crystal; symmetry; case; functional; result
ZrNbN2; P-6m2; +4.5% uniaxial strain along [11-20], other dimensions held; DFT (PBE); "average nearest-neighbor distance 2.234 Å; shortest center-to-vertex distance in the Zr coordination polyhedron 2.291 Å; longest Zr–neighbour distance in the first coordination sphere 2.336 Å"
MoReTa2P4; P3m1; -; DFT (PBEsol); formation enthalpy -0.73 eV/atom